{"formula": "La5Zn4Ge", "sg": "P4/mmm", "xc": "DFT (r2SCAN)", "Ge 4s electron count per atom (filled states)": 1.3, "DOS-weighted average of E − E_F over occupied Ge 4s states [eV]": -7.93, "Ge 4p electron count per atom (filled states)": 2.8, "DOS-weighted average of E − E_F over occupied Ge 4p states [eV]": -1.67}
{"formula": "Cu2IrS4", "sg": "Imma", "xc": "DFT (r2SCAN)", "Cu 3d electron count per atom (filled states)": 9.5, "DOS-weighted average of E − E_F over occupied Cu 3d states [eV]": -2.99, "Ir 5d electron count per atom (filled states)": 7.4, "DOS-weighted average of E − E_F over occupied Ir 5d states [eV]": -3.29, "S 3p electron count per atom (filled states)": 4.6, "DOS-weighted average of E − E_F over occupied S 3p states [eV]": -3.90}
{"formula": "ZnCa2Sb", "sg": "Amm2, No. 38", "xc": "r2SCAN+rVV10", "Zn 3d electron count per atom (filled states)": 10, "DOS-weighted average of E − E_F over occupied Zn 3d states [eV]": -7.41, "Sb 5s electron count per atom (filled states)": 1.8, "DOS-weighted average of E − E_F over occupied Sb 5s states [eV]": -9.72, "Sb 5p electron count per atom (filled states)": 4.9, "DOS-weighted average of E − E_F over occupied Sb 5p states [eV]": -2.70}
{"formula": "tin(IV) pyrophosphate", "sg": "P2_1/c, No. 14", "xc": "DFT (r2SCAN)", "Sn 5s electron count per atom (filled states)": 0.6, "band center ε_5s − E_VBM of occupied Sn states [eV]": -8.30, "Sn 5p electron count per atom (filled states)": 0.9, "band center ε_5p − E_VBM of occupied Sn states [eV]": -5.60, "P 3p electron count per atom (filled states)": 1.1, "band center ε_3p − E_VBM of occupied P states [eV]": -5.25}
{"formula": "ThCdTeO6", "sg": "P-31c, No. 163", "xc": "DFT (r2SCAN)", "Cd 4d electron count per atom (filled states)": 9.9, "band center ε_4d − E_VBM of occupied Cd states [eV]": -6.07, "Th 6d electron count per atom (filled states)": 1.3, "band center ε_6d − E_VBM of occupied Th states [eV]": -3.05, "Th 5f electron count per atom (filled states)": 0.6, "band center ε_5f − E_VBM of occupied Th states [eV]": -1.87}
{"formula": "InMnCl2F", "sg": "P4/mmm, No. 123", "xc": "r2SCAN+U", "Cl 3p electron count per atom (filled states)": 5.5, "band center ε_3p − E_VBM of occupied Cl states [eV]": -3.30, "F 2p electron count per atom (filled states)": 5.7, "band center ε_2p − E_VBM of occupied F states [eV]": -4.57}
{"formula": "AuGeTe", "sg": "Pmn2_1, No. 31", "xc": "r2SCAN+rVV10", "Te 5s electron count per atom (filled states)": 1.9, "DOS-weighted average of E − E_F over occupied Te 5s states [eV]": -11.44, "Te 5p electron count per atom (filled states)": 4.2, "DOS-weighted average of E − E_F over occupied Te 5p states [eV]": -3.02}
{"formula": "Bi4La2O9", "sg": "C2, No. 5", "xc": "DFT (r2SCAN)", "Bi 6p electron count per atom (filled states)": 1.4, "band center ε_6p − E_VBM of occupied Bi states [eV]": -3.71, "O 2p electron count per atom (filled states)": 4.9, "band center ε_2p − E_VBM of occupied O states [eV]": -2.47}